{"compound": "MoVSn₂Se₈", "space_group": "Pm, #6", "system": "ε_biax = +1.6% in the (001) plane", "method": "rev-vdW-DF2", "average DOS within approximately ±0.4 eV of the Fermi level [states/eV per atom]": 0.430, "strain energy [meV per atom]": 2.253, "average in-plane normal stress (+ tensile, − compressive) [GPa]": 0.893}
{"compound": "Ta₄Co₆RhCu", "space_group": "Cm, #8", "method": "DFT (r2SCAN)", "average DOS within approximately ±0.4 eV of the Fermi level [states/eV per atom]": 1.070, "degree of spin polarisation around EF [%]": -9.32, "largest atomic spin magnetic moment [μB]": 1.643}
{"compound": "Si6C5Ge", "space_group": "Cm", "system": "+3% shear strain between [100] and [010]", "method": "PBE+D3", "average DOS within approximately ±0.4 eV of the Fermi level [states/eV per atom]": 0.084}
{"compound": "LiMnSeTe", "space_group": "Cm, #8", "method": "DFT-PBE", "average DOS within approximately ±0.4 eV of the Fermi level [states/eV per atom]": 0.235, "largest atomic spin magnetic moment [μB]": 4.303}
{"compound": "Mo₂Si₅C₇", "space_group": "R3m, #160", "system": "pressure: 2 GPa", "method": "GFN1-xTB (tight binding)", "average DOS within approximately ±0.4 eV of the Fermi level [states/eV per atom]": 0.396}
{"compound": "TiCr₂NbO₈", "space_group": "Cmmm, #65", "system": "keeping the TiRu₂NbO₈ lattice", "method": "optB88-vdW", "average DOS within approximately ±0.4 eV of the Fermi level [states/eV per atom]": 0.260, "degree of spin polarisation around EF [%]": 99.68, "largest atomic spin magnetic moment [μB]": 2.412}
{"compound": "ScTaInC", "space_group": "P3m1, #156", "system": "P3m1-ordered, unlike-pair fraction 17%", "method": "LAK", "average DOS within approximately ±0.4 eV of the Fermi level [states/eV per atom]": 0.299}
{"compound": "Zr3CN2", "space_group": "C2/m", "method": "r2SCAN+D3(BJ)", "average DOS within approximately ±0.4 eV of the Fermi level [states/eV per atom]": 0.279}